First-principles data

With ωB97M-V//ωB97X-D3(BJ), we obtain for the gas-phase dissociation SiF3(OSiMe3) → SiF3 + OSiMe3 (remark: not checked against measurements) a BDE(0 K) of 6.30 eV.
With B2GP-PLYP-D3(BJ)//ωB97X-D3(BJ), we obtain for the gas-phase dissociation Ni(CO)(PMe3) → Ni(PMe3) + CO (remark: not checked against measurements; a ground state's spin is unsure) a BDE(0 K) of 2.65 eV.
With CCSD(T)//ωB97X-D3(BJ), we obtain for the unimolecular decomposition of S2Cl2(g) to SSCl(g) and Cl(g) (parent molecule: disulfur dichloride) (remark: not checked against measurements) a BDE(0 K) of 2.09 eV.
Calculations on the unimolecular decomposition of SnOCl(g) to SnO(g) and Cl(g) with B2GP-PLYP-D3(BJ)//ωB97X-D3(BJ) (remark: not checked against measurements) yield a BDE(0 K) of 1.63 eV.
With CCSD(T)//ωB97X-D3(BJ), we obtain for the gas-phase dissociation SnMe3(SiH3) → SnMe3 + SiH3 (remark: not checked against measurements) a BDE(0 K) of 2.89 eV.
Calculations on bond scission in a free H2NCH2CH2NH2 molecule to form NH2CH2CH2 and NH2 (parent molecule: ethylenediamine) with r2SCAN-D4//ωB97X-D3(BJ) (remark: not checked against measurements) yield a BDE(0 K) of 3.30 eV.
With r2SCAN-D4//ωB97X-D3(BJ), we obtain for the unimolecular decomposition of FeBr(CO)3(g) to Fe(CO)3(g) and Br(g) (remark: not checked against measurements; a ground state's spin is unsure) a BDE(0 K) of 2.99 eV.
Calculations on the gas-phase dissociation SiEt(OMe)3 → Si(OMe)3 + C2H5 with B2GP-PLYP-D3(BJ)//ωB97X-D3(BJ) (remark: not checked against measurements) yield a BDE(0 K) of 3.88 eV.
Calculations on the unimolecular decomposition of ZrOBr2(g) to ZrOBr(g) and Br(g) with PBE0-D3(BJ)//ωB97X-D3(BJ) (remark: not checked against measurements) yield a BDE(0 K) of 4.37 eV.
Calculations on the gas-phase dissociation HfCp(OH) → Hf(OH) + Cp with ωB97M-V//ωB97X-D3(BJ) (remark: not checked against measurements; spin-contaminated) yield a BDE(0 K) of 4.31 eV.
With PBE0-D3(BJ)//ωB97X-D3(BJ), we obtain for the gas-phase dissociation NiCl2(SMe2) → NiCl2 + Me2S (remark: not checked against measurements) a BDE(0 K) of 1.16 eV.
With B2GP-PLYP-D3(BJ)//ωB97X-D3(BJ), we obtain for the gas-phase dissociation MePO3H2 → CH3PO2OH + H (parent molecule: methylphosphonic acid) (remark: not checked against measurements) a BDE(0 K) of 4.79 eV.
With ωB97M-V//ωB97X-D3(BJ), we obtain for the gas-phase dissociation Hf(NMe2)3(OEt) → Hf(NMe2)2(OEt) + NMe2 (remark: not checked against measurements) a BDE(0 K) of 4.10 eV.
With B2GP-PLYP-D3(BJ)//ωB97X-D3(BJ), we obtain for the gas-phase dissociation MgCl(SMe) → MgCl + SMe (remark: not checked against measurements) a BDE(0 K) of 3.11 eV.
With B2GP-PLYP-D3(BJ)//ωB97X-D3(BJ), we obtain for the gas-phase dissociation TaMeCl3 → TaCl3 + CH3 (remark: not checked against measurements; a ground state's spin is unsure) a BDE(0 K) of 2.84 eV.
Calculations on the gas-phase dissociation GeH(vinyl) → Ge(vinyl) + H with PBE0-D3(BJ)//ωB97X-D3(BJ) (remark: not checked against measurements) yield a BDE(0 K) of 2.83 eV.
With B2GP-PLYP-D3(BJ)//ωB97X-D3(BJ), we obtain for the unimolecular decomposition of MoCl5(SH)(g) to MoCl4(SH)(g) and Cl(g) (remark: not checked against measurements) a BDE(0 K) of 1.42 eV.
Calculations on the gas-phase dissociation Ca(allyl)2 → Ca(allyl) + allyl with PBE0-D3(BJ)//ωB97X-D3(BJ) (remark: not checked against measurements) yield a BDE(0 K) of 2.44 eV.
With PBE0-D3(BJ)//ωB97X-D3(BJ), we obtain for the unimolecular decomposition of SnF(OH)2(g) to Sn(OH)2(g) and F(g) (remark: not checked against measurements) a BDE(0 K) of 2.88 eV.
With ωB97M-V//ωB97X-D3(BJ), we obtain for the unimolecular decomposition of SiH2FBr(g) to SiH2Br(g) and F(g) (remark: not checked against measurements) a BDE(0 K) of 6.53 eV.
With r2SCAN-D4//ωB97X-D3(BJ), we obtain for bond scission in a free InF(OH) molecule to form InF and OH (remark: not checked against measurements) a BDE(0 K) of 1.63 eV.
With CCSD(T)//ωB97X-D3(BJ), we obtain for the gas-phase dissociation BH3(thf) → BH2(thf) + H (thf: tetrahydrofuran) (remark: not checked against measurements) a BDE(0 K) of 4.33 eV.
With ωB97M-V//ωB97X-D3(BJ), we obtain for the unimolecular decomposition of Nb(O)H3(g) to Nb(O)H2(g) and H(g) (remark: not checked against measurements) a BDE(0 K) of 2.89 eV.
With CCSD(T)//ωB97X-D3(BJ), we obtain for the unimolecular decomposition of SbOBr2(g) to SbBr2(g) and O(g) (remark: not checked against measurements) a BDE(0 K) of 2.91 eV.
With r2SCAN-D4//ωB97X-D3(BJ), we obtain for the unimolecular decomposition of GeOF(g) to GeF(g) and O(g) (remark: not checked against measurements) a BDE(0 K) of 4.27 eV.
Calculations on the gas-phase dissociation PhNHMe → C7H8N (SMILES C[N]c1ccccc1) + H (parent molecule: N-methylaniline) with ωB97M-V//ωB97X-D3(BJ) (remark: not checked against measurements) yield a BDE(0 K) of 3.77 eV.
Calculations on the gas-phase dissociation TaO(OMe)2 → Ta(OMe)2 + O with ωB97M-V//ωB97X-D3(BJ) (remark: not checked against measurements; a ground state's spin is unsure) yield a BDE(0 K) of 7.53 eV.
With B2GP-PLYP-D3(BJ)//ωB97X-D3(BJ), we obtain for the gas-phase dissociation Si(OEt)2 → Si(OEt) + OEt (remark: not checked against measurements; a structure keeps a stray imaginary mode) a BDE(0 K) of 4.74 eV.
With r2SCAN-D4//ωB97X-D3(BJ), we obtain for the unimolecular decomposition of GeHF(g) to GeH(g) and F(g) (remark: not checked against measurements) a BDE(0 K) of 5.28 eV.
Calculations on the unimolecular decomposition of SbCl2Br(g) to SbCl2(g) and Br(g) with PBE0-D3(BJ)//ωB97X-D3(BJ) (remark: not checked against measurements) yield a BDE(0 K) of 2.82 eV.
With ωB97M-V//ωB97X-D3(BJ), we obtain for the gas-phase dissociation InH(OtBu) → InH + OtBu (remark: not checked against measurements) a BDE(0 K) of 1.90 eV.
With r2SCAN-D4//ωB97X-D3(BJ), we obtain for the unimolecular decomposition of HfBr4(g) to HfBr3(g) and Br(g) (remark: not checked against measurements) a BDE(0 K) of 4.57 eV.